According to r2SCAN+rVV10, a wurtzite-type Al0.67Sc0.33N(0001) capacitor with Ru-terminated RuAl(001) electrodes at zero bias (8 cation planes thick, ordered alloy with zigzag chains of the rarer cation, CsCl-type RuAl strained to fit the film, abrupt single-domain model, at the interface that the polarization points away from) (remark: not checked against measurements; the electrode is strained by up to 5.5%) has an interfacial N–Ru contact density (N in the film, Ru in the electrode) of 14.5 per nm², a shortest N(film)–Ru(electrode) distance of 2.01 angstrom, an avg. contact length, film N to electrode Ru of 2.16 angstrom, an interfacial Al–Ru contact density (Al in the film, Ru in the electrode) of 15.7 per nm², a shortest Al(film)–Ru(electrode) distance of 2.59 angstrom and an avg. contact length, film Al to electrode Ru of 2.97 angstrom.

At the ωB97X-D3(BJ) level, the gas-phase oxidative addition IrCp + H2 → IrH2Cp shows a ΔS_rxn at 298 K and 1 bar of -137.9 J/(mol K) and a change in zero-point energy on reaction of 19.2 kJ mol⁻¹.

At the PBE0-D3(BJ) level, gaseous Mn(MeCp)2 (remark: a ground state's spin is unsure) shows an electric dipole moment of 0.94 D, an E(HOMO) of -5.18 eV, a calculated H-L gap of 4.11 eV, a zero-point vibrational energy (ZPVE) of 589.9 kJ mol⁻¹, a S⦵(298 K) of 447 J/(mol K) and a harmonic wavenumber of the strongest infrared band of 3046 cm⁻¹.

At the PBEsol on HSE06 geometries level, N on O's site next to a vacancy of O in HfZrO4 (Pc) (polar orthorhombic phase, Hf and Zr in alternate (001) planes, charge 0, spin 1/2, on the O site with 1 Hf and 2 Zr at a mean 2.11 Å and the O site with 2 Hf and 2 Zr at a mean 2.19 Å, about C1 symmetry, nucleus: Hf with 6 O at 2.06 to 2.27 Å and 1 N at 2.15 Å, 6.1 Å from the atom with the most spin) shows a local spin population from Voronoi analysis of 0.012 electrons.